DFT results

Compound  System  Functional  Remark  Ir 4f7/2 core-level binding energy (CLBE, Fermi-level reference, aligned to one measured peak) [eV]  Ir 4f7/2 relative binding energy (substrate line set to zero) [eV]
bare Ir(111)  surface Ir atom (bonded to 9 Ir, and to Ta of the adsorbate; 0.1 Å above the adsorbate-free surface's top heavy atom) beside intact adsorbed TaF5, coverage 0.98 per nm²  PBEsol ΔSCF on r2SCAN+rVV10 geometries  its lab check passed, but had no case like this  60.28  -0.52